Computed values

With PET-MAD-S 1.6 (machine-learned potential), we obtain for the AlGa2Ca4 (0001) surface (R-3m) (16.7 Å film) a surface energy of 0.52 J/m2.
Calculations on Pt2Te (C2/m) with MGGAC yield an average DOS within approximately ±0.4 eV of the Fermi level of 0.417 states/eV per atom.